Calculated properties

## β-PbF2(111), ligand transfer F* + SiCl2(CH3)2 → Cl* + SiFCl(CH3)2, which hands Cl to a top Pb atom (originally bonded to 7 F), 1.35 nm² cell
r2SCAN+rVV10 results
interatomic Cl-Pb distance in the activated complex (bond made by the reaction): 3.86 Å
interatomic Si-F distance in the activated complex (bond made by the reaction): 2.15 Å
Si-Cl separation at the saddle point (bond broken in the reaction): 2.12 Å
minimum possible magnitude of the TS imaginary frequency: 132 cm-1